First-principles data

SiO2 in non-crystalline form, one NO molecule, in the ring of 9 Si and 9 O atoms forming one cell's bottleneck, centred 2.25 Å from the nearest atom of the undisturbed network, closest approach 2.51 Å (O to O) | rev-vdW-DF2 on r2SCAN+rVV10 geometries (remark: not checked against measurements; a learned potential made the glass; the search can miss sites where the gas takes an electron or reacts) | activation energy of permeability (peak of the lowest-barrier path across the glass, gas-phase reference): 0.82 eV | diffusion barrier (highest point on the lowest-barrier path through the glass, relative to the lowest-energy site): 1.14 eV
Si27C18O45H54 model of organosilicate glass (SiCOH) with a methyl-to-silicon ratio of 2:3, one NH3 molecule, at the limiting aperture of a single model cell, centered 1.89 Å from the closest atom of the undeformed glass, with a nearest contact of 1.87 Å from diffusant H to network H | rev-vdW-DF2 on r2SCAN+rVV10 geometries (remark: not checked against measurements; the glass is a bond-switching model; a lower path may be missing) | activation energy of permeability (peak of the lowest-barrier path across the glass, gas-phase reference): 0.48 eV | diffusion barrier (highest point on the lowest-barrier path through the glass, relative to the lowest-energy site): 0.79 eV
hydrogenated amorphous carbon (a-C:H, 36 at.% H, C96H54 cell), one CO molecule | rev-vdW-DF2 on r2SCAN+rVV10 geometries (remark: not checked against measurements; the glass is a bond-switching model; for the intact gas, which may also react with the glass; in some cells a lower path may be missing) | median Ea for permeation (highest transition state on the easiest route through the glass vs. the free gas, n = 5 cells): 1.71 eV | median Ea for diffusion (highest transition state on the easiest route through the glass vs. the most stable site, n = 5 cells): 1.65 eV
hydrogenated amorphous silicon nitride (SiN:H) with 20% H (modelled as Si44N62H26), one CH4 molecule, at one cell's bottleneck, in a ring of 6 Si and 6 N atoms, centred 0.89 Å from the nearest atom of the undisturbed glass, closest contact H to N 1.86 Å | r2SCAN+rVV10 (remark: not checked against measurements; the glass is a bond-switching model) | activation energy of permeability (peak of the lowest-barrier path across the glass, gas-phase reference): 4.53 eV | diffusion barrier (highest point on the lowest-barrier path through the glass, relative to the lowest-energy site): 4.97 eV | zero-point energy (ZPE) correction to the energy barrier for permeation: 0.15 eV
amorphous Ga2O3, one He atom, at one cell's bottleneck, in a ring of 5 Ga and 5 O atoms, centred 1.43 Å from the nearest atom of the undisturbed glass, closest contact He to O 2.12 Å | r2SCAN on r2SCAN+rVV10 geometries (remark: not checked against measurements; a learned potential made the glass; bonds of the glass change) | activation energy of permeability (peak of the lowest-barrier path across the glass, gas-phase reference): 1.61 eV | diffusion barrier (highest point on the lowest-barrier path through the glass, relative to the lowest-energy site): 1.55 eV
BPSG with an atomic ratio B:P:Si = 3:2:14 (modeled as Si28B6P4O75), one HCl molecule | r2SCAN+rVV10 (remark: not checked against measurements; the glass is a bond-switching model; for the intact gas, which may also react with the glass; in some cells the gas reacts beyond the saddle, or the top is approximate, as no saddle converged) | median Ea for permeation (highest transition state on the easiest route through the glass vs. the free gas, n = 5 cells): 0.94 eV | E_perm incl. ZPE (top of easiest path through the glass vs. free gas, median of 5 cells): 1.01 eV | median Ea for diffusion (highest transition state on the easiest route through the glass vs. the most stable site, n = 5 cells): 1.47 eV | diffusion barrier height ΔE‡ + ΔZPE (highest point of the easiest path through the glass minus the lowest site, median of 5 cells): 1.49 eV
phosphosilicate glass (P/Si molar ratio 0.125, simulated as Si32P4O74), one CO2 molecule, single-cell bottleneck in a ring containing 8 silicon, 2 phosphorus and 10 oxygen atoms, center-to-nearest-atom distance 2.21 Å in the pristine glass, closest approach 2.60 Å between C and O | r2SCAN+rVV10 (remark: not checked against measurements; the glass is a bond-switching model) | activation energy of permeability (peak of the lowest-barrier path across the glass, gas-phase reference): 0.48 eV | diffusion barrier (highest point on the lowest-barrier path through the glass, relative to the lowest-energy site): 0.90 eV | zero-point energy (ZPE) correction to the energy barrier for permeation: 0.04 eV
amorphous AlN, one Kr atom, at one cell's bottleneck, centred 1.99 Å from the nearest atom of the undisturbed glass, closest contact Kr to Al 2.35 Å | r2SCAN on r2SCAN+rVV10 geometries (remark: not checked against measurements; a learned potential made the glass; bonds of the glass change; a lower path may be missing) | activation energy of permeability (peak of the lowest-barrier path across the glass, gas-phase reference): 8.91 eV | diffusion barrier (highest point on the lowest-barrier path through the glass, relative to the lowest-energy site): 4.26 eV
amorphous carbon-doped silicon oxide (SiCOH) with a methyl/Si molar ratio of one third (represented by Si30C10O55H30), one CO molecule, at one supercell's bottleneck, with a closest O–H contact of 2.46 Å and its centre 1.78 Å from the nearest atom of the empty host | PBE0-D3(BJ) on r2SCAN+rVV10 geometries (remark: not checked against measurements; the glass is a bond-switching model; the gas only turns or shifts at the saddle; the top is approximate, as no saddle converged) | activation energy of permeability (peak of the lowest-barrier path across the glass, gas-phase reference): 0.00 eV | diffusion barrier (highest point on the lowest-barrier path through the glass, relative to the lowest-energy site): 0.24 eV
SiOCN (amorphous, 11 at% H, model formula Si40O40N18C10H14), one HCl molecule, site: bottleneck of one cell, ring atoms: 10 Si, 3 C, 2 N, 5 O, center to nearest atom of undisturbed glass: 2.26 Å, closest contact: H–O 1.34 Å | r2SCAN on r2SCAN+rVV10 geometries (remark: not checked against measurements; the glass is a bond-switching model; for the intact gas, which may also react with the glass) | activation energy of permeability (peak of the lowest-barrier path across the glass, gas-phase reference): 1.42 eV | diffusion barrier (highest point on the lowest-barrier path through the glass, relative to the lowest-energy site): 1.72 eV
SiBCN (amorphous, 8 at% H, model formula Si28B24N54C8H10), one Ne atom, at the bottleneck of one simulation cell, in a ring of 7 Si, 2 B and 9 N atoms, centered 1.73 Å from the nearest atom of the unperturbed glass, shortest contact Ne–H 1.84 Å | r2SCAN+rVV10 (remark: not checked against measurements; the glass is a bond-switching model; the top is approximate, as no saddle converged) | activation energy of permeability (peak of the lowest-barrier path across the glass, gas-phase reference): 0.10 eV | diffusion barrier (highest point on the lowest-barrier path through the glass, relative to the lowest-energy site): 0.27 eV | zero-point energy (ZPE) correction to the energy barrier for permeation: 0.02 eV
hydrogenated amorphous Si network (H12Si108) in which 10% of the atoms are H, one NO molecule, at one supercell's bottleneck, with a closest O–H contact of 2.09 Å and its centre 1.35 Å from the nearest atom of the empty host | PBE0-D3(BJ) on r2SCAN+rVV10 geometries (remark: not checked against measurements; a learned potential made the glass; the search can miss sites where the gas takes an electron or reacts; for the intact gas, which may also react with the glass; the gas reacts beyond the saddle) | activation energy of permeability (peak of the lowest-barrier path across the glass, gas-phase reference): 1.28 eV | diffusion barrier (highest point on the lowest-barrier path through the glass, relative to the lowest-energy site): 1.30 eV
amorphous sp²-bonded BN, one H2 molecule, at one cell's bottleneck, in a ring of 7 B and 7 N atoms, centred 1.66 Å from the nearest atom of the undisturbed glass, closest contact H to N 1.98 Å | r2SCAN on r2SCAN+rVV10 geometries (remark: not checked against measurements; the glass is a bond-switching model; bonds of the glass change; for the intact gas, which may also react with the glass) | activation energy of permeability (peak of the lowest-barrier path across the glass, gas-phase reference): 1.48 eV | diffusion barrier (highest point on the lowest-barrier path through the glass, relative to the lowest-energy site): 1.55 eV
HfSiO4 in non-crystalline form, one N2 molecule | PBE0-D3(BJ) on r2SCAN+rVV10 geometries (remark: not checked against measurements; a learned potential made the glass; in some cells what the saddle joins is unconfirmed, or the top is approximate, as no saddle converged) | median Ea for permeation (highest transition state on the easiest route through the glass vs. the free gas, n = 5 cells): 1.80 eV | median Ea for diffusion (highest transition state on the easiest route through the glass vs. the most stable site, n = 5 cells): 1.79 eV
a-SiC:H with 42 at.% H (modeled as Si40C44H60), one triplet O2 molecule, at one supercell's bottleneck, with a closest O–H contact of 1.99 Å and its centre 1.66 Å from the nearest atom of the empty host | r2SCAN+rVV10 (remark: not checked against measurements; the glass is a bond-switching model; the search can miss sites where the gas takes an electron or reacts) | activation energy of permeability (peak of the lowest-barrier path across the glass, gas-phase reference): 0.80 eV | diffusion barrier (highest point on the lowest-barrier path through the glass, relative to the lowest-energy site): 0.94 eV | zero-point energy (ZPE) correction to the energy barrier for permeation: 0.04 eV
amorphous HfO2, one Kr atom, at one cell's bottleneck, in a ring of 5 Hf and 5 O atoms, centred 0.69 Å from the nearest atom of the undisturbed glass, closest contact Kr to Hf 2.53 Å | PBE0-D3(BJ) on r2SCAN+rVV10 geometries (remark: not checked against measurements; a learned potential made the glass; bonds of the glass change; a lower path may be missing) | activation energy of permeability (peak of the lowest-barrier path across the glass, gas-phase reference): 6.43 eV | diffusion barrier (highest point on the lowest-barrier path through the glass, relative to the lowest-energy site): 5.17 eV
Si2N2O in non-crystalline form, one H2 molecule, bottleneck site of one cell, centred 1.87 Å from the nearest atom of the original gas-free glass, encircled by 5 Si, 4 N and 1 O ring atoms, nearest contact hydrogen to nitrogen at 1.93 Å | rev-vdW-DF2 on r2SCAN+rVV10 geometries (remark: not checked against measurements; a learned potential made the glass) | activation energy of permeability (peak of the lowest-barrier path across the glass, gas-phase reference): 1.72 eV | diffusion barrier (highest point on the lowest-barrier path through the glass, relative to the lowest-energy site): 1.83 eV
Al2SiO5 in non-crystalline form, one N2 molecule | PBE0-D3(BJ) on r2SCAN+rVV10 geometries (remark: not checked against measurements; a learned potential made the glass; in some cells a lower path may be missing, or the top is approximate, as no saddle converged) | median Ea for permeation (highest transition state on the easiest route through the glass vs. the free gas, n = 5 cells): 2.89 eV
amorphous Si36F8O68 representing fluorosilicate glass (SiOF) with 7 at.% F, one NH3 molecule, at one supercell's bottleneck, with a closest H–F contact of 1.89 Å and its centre 2.37 Å from the nearest atom of the empty host | r2SCAN on r2SCAN+rVV10 geometries (remark: not checked against measurements; the glass is a bond-switching model) | activation energy of permeability (peak of the lowest-barrier path across the glass, gas-phase reference): 0.19 eV | diffusion barrier (highest point on the lowest-barrier path through the glass, relative to the lowest-energy site): 0.63 eV
bridged organosilica glass (SiCOH) with 25% CH2 and 75% O bridges (simulated as Si32C16O48H32), one CH4 molecule, bottleneck of a single cell, ring of 11 Si + 5 C + 6 O, center 1.43 Å from nearest unperturbed host atom, min. contact H–H 1.79 Å | rev-vdW-DF2 on r2SCAN+rVV10 geometries (remark: not checked against measurements; the glass is a bond-switching model) | activation energy of permeability (peak of the lowest-barrier path across the glass, gas-phase reference): 1.26 eV | diffusion barrier (highest point on the lowest-barrier path through the glass, relative to the lowest-energy site): 1.59 eV
amorphous SiO2 (OH/Si = 1/6, modeled as Si36O75H6), one H2O molecule, single-cell bottleneck in a ring containing 7 silicon and 7 oxygen atoms, center-to-nearest-atom distance 1.8 Å in the pristine glass, closest approach 1.76 Å between H and O | r2SCAN+rVV10 (remark: not checked against measurements; the glass is a bond-switching model; a lower path may be missing) | activation energy of permeability (peak of the lowest-barrier path across the glass, gas-phase reference): 0.52 eV | diffusion barrier (highest point on the lowest-barrier path through the glass, relative to the lowest-energy site): 1.27 eV | zero-point energy (ZPE) correction to the energy barrier for permeation: 0.14 eV